{"compound": "SrRuSe3", "space_group": "Pm-3m", "method": "RPBE", "DOS near E_F (about ±0.2 eV) [states/eV per atom]": 1.882}
{"compound": "CuTa", "space_group": "Cmcm", "method": "DFT-r2SCAN", "DOS near E_F (about ±0.2 eV) [states/eV per atom]": 0.661}
{"compound": "MnP-type FeAs", "space_group": "Pnma", "system": "+3% biaxial strain in the (001) plane", "method": "DFT-PBEsol", "remark": "doubtful", "DOS near E_F (about ±0.2 eV) [states/eV per atom]": 0.399, "strain energy [meV per atom]": 20.24}
{"compound": "FeF2", "space_group": "P42/mnm", "system": "-2% uniaxial strain along [110]", "method": "DFT (LDA)", "remark": "not the ground state", "DOS near E_F (about ±0.2 eV) [states/eV per atom]": 0.693, "spin polarization near the Fermi level [%]": -100, "largest single-site spin moment (m_max) [μ_B]": 3.799, "measured": "unstrained FeF2 (P42/mnm): ordered moment 4 μB (for Fe, 23 K)"}